Simulation summary

| Crystal | Space group | Theory | Mixing enthalpy with respect to I4/mmm Cs$_2$SnBr$_4$I$_2$ and I4/mmm Cs$_2$SnCl$_4$I$_2$ [meV per atom] |
|---|---|---|---|
| Cs2SnBr2Cl2I2 | Fmmm | HSE06 | 1.879 |